Computed values

formula & space group & method & remark & energy of mixing from Sn3Se4 and Pb3Se4 in the R-3m structure [meV/atom] \\
\hline
Sn5PbSe8 & C2/m & r2SCAN+rVV10 & doubtful: the cell and its end members may not have kept one structure & 0.695 \\